Computed values

K2HOCl in P21/m, -1% uniaxial strain along [001] by DFT (PBEsol) → static ε_r 6.7
HfIrCu in Cmcm, -1.6% biaxial strain in the (010) plane by HSE12+SOC → density of electronic states g(E) within roughly 0.2 eV on either side of the Fermi level 0.413 states/eV per atom, energy difference ΔE with respect to the unstrained lattice 6.478 meV/atom, direction-averaged in-plane stress σ_ip (positive for tension) -4.318 GPa